Simulation summary

Within DFT-PBEsol, the neutral Ge vacancy (V_Ge) (next to 4 Si) in ordered Si0.5Ge0.5 (R3, no. 146) (in the silicon-rich limit, using a cell of 32 atoms) is found to have a defect formation enthalpy ΔHf of 1.46 eV. Within DFT-PBEsol, neutral Cr on the Zn site (Cr_Zn) (3-fold site) in CrZnSF5 (P1, no. 1) (32-atom host supercell, chemical potentials taken from the elemental phases) is found to have a defect formation enthalpy ΔHf of -0.16 eV. The neutral Na vacancy (V_Na) in sodium hexafluoroiridate(IV) (P-31m, no. 162) (27-atom host supercell, chemical potentials taken from the elemental phases) was studied in r²SCAN+D3(BJ)-ATM, where its defect formation enthalpy ΔHf equals 4.30 eV. Within optB88-vdW, the neutral Al vacancy (V_Al) in SrAl2Te4 (Cccm, no. 66) (28-atom host supercell, chemical potentials taken from the elemental phases) (remark: doubtful: it includes the strain energy of another functional's geometry) is found to have a defect formation enthalpy ΔHf of 2.97 eV.